With r2SCAN, we obtain for a (0001)-oriented Mn2Pd4InSb surface in R-3m a surface energy γ of 1.10 J/m2.